DFT results

Crystal & System & Theory & Mn-C bond length (bond that breaks during the reaction) [Å] & Mayer bond index of the Mn-C bond that the reaction cleaves & H-S bond length (bond that breaks during the reaction) [Å] & Mayer bond index of the H-S bond that the reaction cleaves & d(Mn–S) for the bond formed by the reaction [Å] & Mn-S MBO (bond formed on reaction) \\
\hline
the product complex of the gas-phase protolysis MnCp2 + CH3SH → Mn(CH3S)Cp + CpH & sextet & ωB97X-D3(BJ) & 2.70 & 0.37 & 2.57 & 0.02 & 2.30 & 0.97 \\